Computed values

At the HSE06 on r²SCAN geometries level, an O atom (of a hydroxyl; neighbours Zn at 2.07 Å (which has 5 O), Zn at 2.07 Å (5 O), Zn at 2.11 Å (4 O); H at 0.969 Å; 0.97 Å from the defect) at interstitial H (charge -1; as a hydroxyl; nearest metals Zn at 2.4 Å, Zn at 2.5 Å, Zn at 2.6 Å, Zn at 2.6 Å and Zn at 2.8 Å) in amorphous Ga-Zn oxide (Ga:Zn = 1:5) (remark: such values missed their lab check; a learned potential made the glass; it may ionize in a larger cell; metals trap two of the electrons, and in HSE06 such forms are almost never as stable as charge +1; includes a lasting rearrangement of the glass) shows a ¹⁷O NMR quadrupolar coupling parameter C_Q of -6.12 MHz and an asymmetry parameter η of the electric field gradient tensor of 0.38.
According to LAK on r²SCAN geometries, an O atom (bonded to 1 Ga and 3 Zn; 3.52 Å from the defect) at an O vacancy holding two H (charge 0; as two H on metals; the missing O was bonded to 2 Ga and 1 Zn; nearest metals Ga at 1.7 Å, Ga at 2.9 Å, Ga at 3.1 Å, Zn at 3.6 Å and Ga at 3.7 Å) in a-Ga-Zn-O (cation ratio Ga:Zn = 1:1) (remark: such values missed their lab check; a learned potential made the glass; includes a lasting rearrangement of the glass) has a ¹⁷O NMR quadrupolar coupling parameter C_Q of -3.35 MHz.
According to HSE06 on r²SCAN geometries, an O atom (bonded to 3 In; to 4 In without the defect; 2.97 Å from the defect) at interstitial H (charge +1; as a hydroxyl; nearest metals In at 2.6 Å, In at 2.6 Å, Zn at 2.7 Å, In at 2.8 Å and In at 3.3 Å) in amorphous In-Ga-Zn oxide (In:Ga:Zn = 10:1:1) (remark: such values missed their lab check; a learned potential made the glass) has a ¹⁷O NMR quadrupolar coupling parameter C_Q of 5.19 MHz.
According to HSE06 on r²SCAN geometries, an O atom (bonded to 2 In and 1 Ga at 1.86 to 2.11 Å) in amorphous In-Ga oxide (In:Ga = 2:1) (defect-free, quenched sample 8) (remark: such values missed their lab check; a learned potential made the glass) has a ¹⁷O NMR quadrupolar coupling parameter C_Q of 3.78 MHz.